Simulation summary

elpasolite dipotassium sodium aluminum hexafluoride, (111) biaxial strain, ε = -0.75%
functional: GGA-PBE
remark: doubtful
directionally averaged hole effective mass (harmonic mean): 3.905 m_e

lithium bismuth oxide (LiBiO₂) in No. 166
functional: LDA
directionally averaged hole effective mass (harmonic mean): 1.189 m_e